DFT results

## am-InGaZnO4, O atom (of a hydroxyl; neighbours Ga at 1.93 Å (which has 4 O), Ga at 1.95 Å (5 O); H at 0.978 Å; 0.98 Å from the defect) at interstitial H (charge +1; as a hydroxyl; nearest metals Ga at 2.4 Å, Ga at 2.5 Å, Zn at 2.7 Å, Ga at 3.0 Å and Ga at 3.1 Å)
HSE06 ΔSCF on r²SCAN geometries results
remark: a learned potential made the glass; without the cell's charged background, about 0.2 eV higher per unit of positive charge
core-level O 1s binding-energy shift (relative to its element's mean in the defect-free film): 2.34 eV

## SiO2(101) (α-cristobalite, single SiOH: 4.9 nm⁻²), O atom (in C12H15HfO; bonded to H and Hf; accepting 2 H bonds from O) of the adsorbed product of the step O-Hf(MeCp)2(OMe)* + H2O → O-Hf(MeCp)2(OH)* + MeOH (earlier: Hf(MeCp)2Me(OMe) binds at O-H and loses Me as CH4), coverage 0.61 per nm²
PBEsol ΔSCF on r²SCAN+rVV10 geometries results
remark: not checked against measurements; the product may have lower forms
core-level O 1s binding-energy shift (relative to O bonded to 2 H in gaseous H2O): -2.37 eV

## amorphous multicomponent oxide with In, Ga and Zn cations in a mole ratio of 2:2:1, O atom (neighbours Ga at 1.88 Å (which has 4 O), Zn at 1.96 Å (4 O), In at 2.06 Å (6 O)), defect-free, quenched sample 4
LAK ΔSCF on r²SCAN geometries results
remark: not checked against measurements; a learned potential made the glass
core-level O 1s binding-energy shift (relative to its element's mean in the defect-free film): -0.77 eV

## α-Al2O3 (0001) (hydroxylated, bridging OH: 15.3 nm⁻²), O atom (in C10H14IrO4; bonded to C; accepting 2 H bonds from O) of the adsorbed product of the step O-H* + Ir(acac)3 → O-Ir(acac)2* + Hacac, coverage 0.73 per nm²
PBEsol ΔSCF on r²SCAN+rVV10 geometries results
remark: not checked against measurements; the product may have lower forms
core-level O 1s binding-energy shift (relative to O bonded to C and Ir in gaseous Ir(acac)3): -2.22 eV

## monoclinic HfO2(001) on amorphous SiO2, O atom (bonded to 2 Hf at 2.05 to 2.09 Å and 1 La at 2.25 Å; bonded to the added La; 2.0 Å into the monoclinic HfO2 from the interface) at an O vacancy with 2 La in place of 2 Hf beside it (charge 0; 0.9 Å into the monoclinic HfO2 from the interface) in a stack
r²SCAN ΔSCF on HSE06 geometries results
remark: atoms' shifts narrowly missed their lab check; one small model of the interface; includes a wider rearrangement of the stack
core-level O 1s binding-energy shift (relative to the mean line inside the monoclinic HfO2 without the defect): -0.42 eV